binary-encounter-Bethe (BEB) theory on G0W0 levels//ωB97X-D3(BJ) run on gaseous SnCl3(hfac), name: trichloro(hexafluoroacetylacetonato)tin (remark: not checked against measurements) finished: electron energy at the peak of the ionization cross section = 90 eV
binary-encounter-Bethe (BEB) theory on G0W0 levels//ωB97X-D3(BJ) run on gaseous GaMe2(iPr-amd), name: (N,N'-diisopropylacetamidinato)dimethylgallium (remark: not checked against measurements) finished: electron energy at the peak of the ionization cross section = 74 eV